DFT results

Task: estimate the r2SCAN+U result for PtNiGeO6 (P-31c) (at T = 600 K).
Answer: frequency ω at which the normalized cumulative κL reaches 50% 71 cm^-1 and frequency ω at which the normalized cumulative κL reaches 90% 144 cm^-1

Q: What does r2SCAN give for MnScSi (P-62m)?
A: The rms vibrational amplitude of scandium in the c direction at 298 K is 0.073 Å, the rms thermal displacement of Sc atoms normal to the c axis at 298 K is 0.076 Å, the rms vibrational amplitude of manganese in the c direction at 298 K is 0.081 Å, the rms thermal displacement of Mn atoms normal to the c axis at 298 K is 0.072 Å, the rms vibrational amplitude of silicon in the c direction at 298 K is 0.070 Å and the rms thermal displacement of Si atoms normal to the c axis at 298 K is 0.078 Å.

Q: What does r2SCAN+U give for InVP2O8 (C2/m)?
A: The mean on-site interatomic force constant (IFC) for In is 251 N/m, the mean on-site interatomic force constant (IFC) for V is 329 N/m, the mean on-site interatomic force constant (IFC) for P is 986 N/m and the mean on-site interatomic force constant (IFC) for O is 349 N/m.

Q: What does HSE06 give for C10H24BrN2NaO5 (C2)?
A: The electronic dielectric constant is 2.45, the index of refraction is 1.57, the linear birefringence is 0.041, the reflectivity below the band gap is 0.049 and the electronic polarisability is 28.1 Å³ per formula unit.

Task: estimate the r2SCAN result for Pb2B2O5 (P1).
Answer: largest longitudinal piezoelectric stress constant 0.46 C m⁻², longitudinal d_max 12.3 pC/N, max. piezo charge constant d (shear mode) 19.9 pC/N, magnitude of the piezoelectric charge constant under hydrostatic pressure 4.4 pC/N, maximum longitudinal piezoelectric voltage coefficient 103 mV m/N and (k_t²)_max 1.4 %

Q: What does r2SCAN give for Sn2GeF6 (P-1) (remark: without LO-TO splitting)?
A: The highest optical phonon frequency at Γ is 509 cm^-1.

Task: estimate the HSE06 result for NbTa3Li4O12 (R3).
Answer: electronic dielectric constant 4.42, index of refraction 2.10, linear birefringence 0.011, reflectivity below the band gap 0.126 and electronic polarisability 26.8 Å³ per formula unit

Q: What does r2SCAN give for SrCuScSe2S (Cmcm)?
A: The vibrational Helmholtz energy A_vib at 50 K is 29 meV/atom, the vibrational Helmholtz energy A_vib at 100 K is 25 meV/atom, the vibrational Helmholtz energy A_vib at 200 K is 4 meV/atom, the vibrational Helmholtz energy A_vib at 298 K is -27 meV/atom, the vibrational Helmholtz energy A_vib at 600 K is -166 meV/atom and the vibrational Helmholtz energy A_vib at 1000 K is -410 meV/atom.

Q: What does r2SCAN give for scandium(III) sulfide (C2/c) (at T = 600 K)?
A: The intragranular κ_lat along the a axis (grain size 100 nm) is 1.8 W/(m K), the lattice contribution to the thermal conductivity along b within one grain of size 100 nm is 1.9 W/(m K) and the lattice thermal conductivity along the c axis within a single 100 nm grain is 2.3 W/(m K).

Task: estimate the HSE06 result for Hf2La2O5Te2 (I4/mmm).
Answer: electronic dielectric constant 5.77, index of refraction 2.40, linear birefringence 0.198, reflectivity below the band gap 0.170 and electronic polarisability 32.8 Å³ per formula unit

Task: estimate the r2SCAN+rVV10 result for ZnTe (F-43m).
Answer: specific isochoric heat capacity cv at T = 298 K 0.249 J/(g K)

Q: What does r2SCAN+U and HSE06 give for CaFeSbO5 (C2/c)?
A: The electronic dielectric constant is 3.70, the ionic dielectric constant is 9.40, the index of refraction is 1.92, the linear birefringence is 0.105, the reflectivity below the band gap is 0.100 and the electronic polarisability is 11.8 Å³ per formula unit.

Task: estimate the r2SCAN result for Cu3Mg2Si (P63/mmc).
Answer: superconducting Tc (mu* = 0.10) 0.00 K and superconducting Tc (mu* = 0.16) 0.00 K

Q: What does r2SCAN give for sodium yttrium orthosilicate (Pnma)?
A: The rms vibrational amplitude of sodium along a single axis at T = 0 K is 0.063 Å, the rms vibrational amplitude of yttrium along a single axis at T = 0 K is 0.035 Å, the rms vibrational amplitude of silicon along a single axis at T = 0 K is 0.041 Å and the rms vibrational amplitude of oxygen along a single axis at T = 0 K is 0.057 Å.

Q: What does r2SCAN+U give for PbCrO(BO3) (Pnma) (at 300 K)?
A: The frequency ω at which the normalized cumulative κL reaches 50% is 42 cm^-1 and the frequency ω at which the normalized cumulative κL reaches 90% is 192 cm^-1.

Q: What does r2SCAN + SOC give for p-type conduction in SnBeN2 (Pna21)?
A: The peak τ-scaled power factor σS²/τ at 300 K is 11 ×10¹⁰ W/(m K² s), the peak τ-scaled power factor σS²/τ at 600 K is 33 ×10¹⁰ W/(m K² s) and the peak τ-scaled power factor σS²/τ at 900 K is 57 ×10¹⁰ W/(m K² s).